First-principles data

Within r2SCAN, UNiS₃ (Pnma) is found to have a Fermi-level DOS including spin-orbit effects of 0.09 per eV per atom.